Computed values

GaAs (R-3m), (0001) surface, 20.0 Å film by PBEsol+D3 (remark: doubtful: it includes the strain energy of another functional's geometry) → surface energy 1.45 J/m^2; vs lab value: GaAs (zinc-blende, F-43m): surface energy 0.86 J/m² ((110) face)
Al5N2P2As(11-20) surface (R3m), 5.4 Å thin film by SevenNet-0 (machine-learned potential) → surface energy 0.54 J/m^2
CdHgSSe (R3m), (11-20) surface, 6.4 Å film by PBE (remark: doubtful: it includes the strain energy of another functional's geometry) → surface energy 0.23 J/m^2
ScInN2(110) surface (P4/mmm), 4.6 Å thin film by PET-OMat-S (machine-learned potential) → surface energy 0.84 J/m^2
InAl2PAs2(100) surface (I-4m2), 8.1 Å thin film by revTPSS (remark: doubtful: it includes the strain energy of another functional's geometry) → surface energy 0.67 J/m^2
SnSeS(110) surface (Imma), 8.0 Å thin film by LDA (remark: doubtful: it includes the strain energy of another functional's geometry) → surface energy 0.43 J/m^2
khatyrkite (Al2Cu), (101) surface, 5.6 Å thin film by PBE+D4 (remark: doubtful: it includes the strain energy of another functional's geometry) → surface energy 1.56 J/m^2
AgTlTe(010) surface (Pnma), 4.8 Å thin film by MACE-MPA-0 (machine-learned potential) → surface energy 0.14 J/m^2